Compound  Space group  Case  Functional  Remark  Result  experiment
Au₂GeTe₂Se  Imm2, #44  -  r2SCAN+rVV10  -  bulk modulus B0 59 GPa  -
Bi₂MgMnO₆(111) slab  P2₁/c, #14  -  r2SCAN meta-GGA  -  specific surface energy 1.16 J m⁻²  -
scandium monotelluride(101̄0) slab  P6₃/mmc, #194  -  r2SCAN+rVV10  -  work function Φ 3.53 eV  -
CsCuZrSe₃  Cmcm, #63  -  DD-RSH-CAM with spin-orbit coupling  -  calculated Eg 1.27 eV  -
Ba₃MgO  Pm3̄m, #221  -  r2SCAN meta-GGA  -  net spin moment 0.00 μ_B/atom  -
Sc₃SnO  P4/mbm, #127  -  r2SCAN meta-GGA  -  V/N 17.7 Å3/atom  -
Cu₂ZnSnSe₂S₂  Fmm2, #42  -  r2SCAN, at 300 K with vibrations  -  mean atomic volume at T = 300 K (r²SCAN, lattice vibrations included) 21.62 Å3/atom  -
Tl₃AlCl₆(110) slab  Cmc2₁, #36  -  r2SCAN+rVV10  perhaps lowered by a distortion  specific surface energy 0.16 J m⁻²  -
Ti3SnO8  P2/m  -  HSE06 hybrid DFT  -  net spin moment 0.00 μ_B/atom  -
MgCd2Se3  Cmc21  temperature: 600, bands: hse06, carriers: electrons, doping: 19  strained cells' stresses (r2SCAN+rVV10)  -  input longitudinal modulus for the AMSET calculation 72 GPa  -
O3-NaCoO2  R-3m  -  r2SCAN+U  -  four-phonon contribution to the total scattering rate of heat-carrying phonons at 300 K (BTE, r2SCAN+U) 9.5 %  -
spinel cadmium thioaluminate  -  -  AMSET without the carriers' screening of phonons (r2SCAN's bands fitted to HSE06's, with spin-orbit coupling)  -  μp at 600 K from AMSET 7 cm²/(V s); AMSET-calculated p-type power factor maximized over carrier concentration at 600 K 17.9 μW/(cm K²); AMSET thermopower at 600 K for 10¹⁹ cm⁻³ hole doping 542 μV K⁻¹; peak p-type ZT at 600 K with an assumed lattice thermal conductivity 0.77; AMSET-calculated p-type mobility at 600 K along the axis with the second-highest mobility 7 cm²/(V s); hole POP scattering rate at 600 K (undoped crystal) 226.6 per ps  -
Mo5GaC2  Immm  -  r2SCAN meta-GGA  -  V/N 12.9 Å3/atom  -
Fe3Si  I-42m  -  r2SCAN meta-GGA  -  ΔHf -0.15 eV atom⁻¹  Fe3Si (Fm-3m): formation enthalpy = -93.8 kJ/mol, or -0.243 eV/atom (298 K)
ordered Mg₀.₂₅Zn₀.₇₅Se(001) slab  I4̄2m, #121  -  r2SCAN meta-GGA  -  specific surface energy 0.57 J m⁻²  -
Ti₆Si₂B  P6̄2m, #189  -  isotropic Eliashberg theory in r2SCAN  -  isotropic Eliashberg Tc 0.0 K  -